aqueous [CrO(O₂)₂(OH)]⁻ ion, roughly pentagonal pyramidal, singlet, ligand bound by 4 O; ligand, in any protonation state: peroxide by B3LYP-D4/C-PCM with no outer waters => highest harmonic vibrational frequency 3766 cm-1
aqueous [Pd(OH)3(H2O)]⁻, square planar, singlet by B3LYP-D4/C-PCM with no outer waters => highest harmonic vibrational frequency 3809 cm-1
[Co(NH₃)₃(OH)]+ in aqueous media, tetrahedral, quartet by B3LYP-D4/C-PCM with no outer waters => highest harmonic vibrational frequency 3804 cm-1
[Ga(C₂H₃N)(H₂O)₅]³⁺ in aqueous solution, octahedral, singlet, ligand bound by 1 N; ligand, in any protonation state: acetonitrile by B3LYP-D4/C-PCM with no outer waters => highest harmonic vibrational frequency 3780 cm-1
[CoCl(H₂O)₅]+ in aqueous media, octahedral quartet, three unpaired electrons by B3LYP-D4/C-PCM with no outer waters => highest harmonic vibrational frequency 3830 cm-1
[Ce(SO₄)₂(OH)(H₂O)₅]²⁻(aq), dodecahedral, doublet, ligand bound by 2 sulfuryl O; ligand, in any protonation state: sulfate by B3LYP-D4/C-PCM with no outer waters => highest harmonic vibrational frequency 3815 cm-1
[Ca(SO₄)(H₂O)₅] dissolved in water, distorted pentagonal bipyramidal, singlet, ligand bound by 2 sulfuryl O; ligand, in any protonation state: sulfate by B3LYP-D4/C-PCM with no outer waters => highest harmonic vibrational frequency 3850 cm-1
[NbO(O₂)(OH)(H₂O)₃] dissolved in water, distorted pentagonal bipyramidal, singlet, ligand bound by 2 O; ligand, in any protonation state: peroxide by B3LYP-D4/C-PCM with no outer waters => highest harmonic vibrational frequency 3835 cm-1
[Zn(C₃H₄N₂)(OH)(H₂O)₃]+ in aqueous media, trigonal bipyramidal, singlet, ligand bound by 1 ring N, protonated at ring N; ligand, in any protonation state: pyrazole by B3LYP-D4/C-PCM with no outer waters => highest harmonic vibrational frequency 3835 cm-1
C₄H₂O₄ dianion in water, singlet; ligand, in any protonation state: maleate by B3LYP-D4/C-PCM with no outer waters => highest harmonic vibrational frequency 3168 cm-1
[Mn(NH₃)₂(H₂O)₄]2+ in water, octahedral, S = 5/2 by B3LYP-D4/C-PCM with no outer waters => highest harmonic vibrational frequency 3832 cm-1
aqueous [MoO2(C2O4)(OH)(H2O)]⁻, distorted octahedral, singlet, ligand bound by 2 carboxyl O; ligand, in any protonation state: oxalate by B3LYP-D4/C-PCM with no outer waters => highest harmonic vibrational frequency 3833 cm-1